{"formula": "Ti2MnOs (221) surface", "sg": "Fm-3m, cubic", "xc": "DFT (r2SCAN)", "WF [eV]": 3.80}
{"formula": "Nb4CoSi (310) surface", "sg": "P4/mcc, tetragonal", "case": "no spin", "xc": "DFT-PBEsol", "WF [eV]": 4.17}
{"formula": "Pt2Tl3", "sg": "R-3c", "case": "(01-12) surface", "xc": "DFT (r2SCAN)", "WF [eV]": 3.99}
{"formula": "Nb3Rh (310) surface", "sg": "Pm-3n, cubic", "xc": "r2SCAN+rVV10", "WF [eV]": 4.10}